| formula | space group | system | theory | d$_{min}$(In–Se), q = 0 [Å] | distance of the In atom from the lattice site, charge 0 [Å] |
|---|---|---|---|---|---|
| rhombohedral bismuth triselenide | R$\bar{3}$m | In$_\text{Bi}$ defect | DFT-HSE06 | 2.72 | 0.09 |